Formula  Space group  Case  Functional  Lowest zone-centre optic mode frequency (negative when imaginary) [cm^-1]
CaBe2Sb2  P-3m1  -  PBEsol  39.90
hcp lutetium  -  +3% isotropic strain within the (0001) plane  PBE  73.33